Calculated properties

Compound, Space group, Functional, Remark, Formation energy referenced to the Pmmm phases of YSc₃N₄ and YAl₃N₄ [meV/atom]
YSc2AlN4, Pmm2, PBE, doubtful: it includes the strain energy of another functional's geometry, 64.84